Simulation summary

bare a-InGaZnO$_{4}$, surface Zn atom (bonded to 3 O, and to N of the adsorbate; 1.5 Å below the adsorbate-free surface's top heavy atom) beside intact adsorbed trisilylamine, coverage 0.86 per nm²
functional: r2SCAN on r2SCAN+rVV10 geometries
remark: one small patch, and a learned potential made the glass; at best metastable, as a reacted form is lower
Bader effective charge of zinc in the ground state: 1.26 e
atoms-in-molecules (AIM) charge on Zn with the core vacancy present and its charge counted: 1.84 e

zincite (zinc monoxide), V$_\text{Zn}$, charge -2, atom: Zn with 4 O at 1.88 to 2.02 Å, 3.2 Å from the defect
functional: r²SCAN
ground-state partial charge on zinc from Bader analysis: 1.27 e
Bader charge difference Δq of Zn (defective minus pristine crystal): 0.00 e

titanium(III) nitride (TiN) in #225, Zn$_\text{i}$
functional: r²SCAN
Zn Bader charge: 0.84 e
magnetic moment on the Zn atom: 0.0 μB
relaxation volume: 19.0 Å^3
d$_{min}$(Zn-N): 1.90 Å
d$_{min}$(Zn-Ti): 2.24 Å

bixbyite indium sesquioxide, Zn$_\text{In}$–V$_\text{O}$ complex, charge +1, on the In site with 6 O at 2.13 to 2.23 Å, atom: Zn with 5 O at 2.01 to 2.17 Å, part of the defect
functional: r²SCAN
ground-state partial charge on zinc from Bader analysis: 1.31 e

zirconium(III) nitride (ZrN) in #225, Zn$_\text{Zr}$
functional: r²SCAN
Zn Bader charge: 1.16 e
magnetic moment on the Zn atom: 0.0 μB
relaxation volume: -2.6 Å^3
d$_{min}$(Zn-N): 2.28 Å

bare NiAl(110), Zn atom (in CH3Zn; bonded to C, and to 2 Ni and Al of the surface) of reacted ZnMe2 (split into CH3Zn (on Al and Ni) and CH3 (on Al and Ni)), coverage 1.08 per nm²
functional: r2SCAN on r2SCAN+rVV10 geometries
remark: other products may be lower
Bader effective charge of zinc in the ground state: 0.40 e
atoms-in-molecules (AIM) charge on Zn with the core vacancy present and its charge counted: 0.59 e
Bader electron gain ΔN of the adsorbate in response to core ionization (overestimates the transferred charge): 0.84

titanium(IV) carbide (TiC) in #225, vacancy-mediated migration of Zn, on C's site, paired with a vacancy of C
functional: r²SCAN
Bader charge on Zn at the saddle point: -0.34 e
local magnetic moment on Zn in the transition state: 0.0 μB
relaxation volume at the saddle point: 16.3 Å^3
minimum Zn-C distance at the transition state: 2.08 Å
minimum Zn-Ti distance at the transition state: 2.35 Å